r²SCAN+rVV10 gives Sc6Te2Zn (P-62m, #189) an elongation of the Wulff shape of 1.18, an equilibrium morphology flatness of 1, an area fraction of the dominant facet family in the Wulff shape of 42 %, a Wulff-averaged surface energy of 1.22 J m-2, an energy of formation of a 5 nm nanocrystal of -0.510 eV atom⁻¹ and a Wulff shape sphericity Ψ of 0.95.